Calculations on Rb2PbS2 (Ibam) with r2SCAN meta-GGA yield a conduction-band effective mass of 1.06 mₑ. Calculations on Ni$_{4}$Y$_{3}$Zn$_{2}$ (#12) with mBEEF (remark: doubtful: it includes the strain energy of another functional's geometry) yield a formation enthalpy of -0.34 eV per atom. Calculations on C$_{2}$MoN$_{3}$Ti$_{4}$ (#160) with PET-OMat-S (machine-learned potential) (remark: without LO-TO splitting) yield a highest optical phonon frequency at Γ of 680 cm-1. With MACE-MPA-0 (machine-learned potential), we obtain for Bi$_{2}$SeSr$_{4}$ (#139) a formation enthalpy of -1.11 eV per atom. Calculations on AlTa (#221) with optB88-vdW yield a formation enthalpy of 0.12 eV per atom. Experiment gives AlTa (phase not stated) a formation enthalpy of -19.2 kcal/mol (298 K). With HISS+SOC, we obtain for Al$_{5}$PdY (#123) a stiffness matrix element C33 of 212.5 GPa, a stiffness matrix element C44 of 63.97 GPa, a ν$_{H}$ of 0.210, a longitudinal wave speed c$_{L}$ in a polycrystal of 6.688 km s⁻¹, an aggregate shear-wave velocity V$_{S}$ of 4.054 km s⁻¹ and a Θ$_{D}$ (elastic) of 508.1 K. With N12, we obtain for Zn5HgSe3Te3 (P3m1) (+4.5% shear strain between [11-20] and [1-100]) a calculated smallest valence-to-conduction band gap at the same k-point of 0.194 eV. With MACE-MPA-0+D3(BJ) (machine-learned potential), we obtain for HfO$_{6}$Sc$_{2}$Sr (#123) a formation enthalpy of -3.08 eV per atom.